Simulation summary

## COOH adsorbed on the N-terminated (10-11) surface of ε-TaN
rev-vdW-DF2 results
shortest bond from adsorbate O to surface Ta: 2.11 Å
shortest bond from adsorbate C to surface Ta: 2.22 Å
longest O-C bond length within the adsorbate: 1.37 Å
O-H bond length within the adsorbate: 0.99 Å